{"formula": "SrIrPdGaSn", "sg": "P4/nmm", "xc": "r2SCAN", "reflectivity at 450 nm [%]": 51, "reflectivity at 550 nm [%]": 56, "reflectivity at 633 nm [%]": 58, "reflectivity at 650 nm [%]": 58}
{"formula": "YNi2Si2", "sg": "P4/nmm", "xc": "r2SCAN", "energy width ΔE of the hyperbolic window [eV]": 0.00, "⟨ε_2^inter⟩ (800–2500 nm)": 26}
{"formula": "CaIr2GaAs", "sg": "P4/nmm", "xc": "r2SCAN", "L* (CIELAB colour)": 75, "CIELAB red-green coordinate a*": 3, "CIELAB b*": -3, "CIE 1976 a,b chroma": 4}
{"formula": "Cs3B6H12Se4Br", "sg": "P63mc", "xc": "r2SCAN", "n(Cs 5p) per atom summed over filled states": 6.0, "normalized first moment of the occupied Cs 5p projected density of states about the VBM [eV]": -7.14, "n(B 2p) per atom summed over filled states": 2.6, "n(H 1s) per atom summed over filled states": 1.0, "normalized first moment of the occupied H 1s projected density of states about the VBM [eV]": -3.63, "n(Se 4p) per atom summed over filled states": 4.1}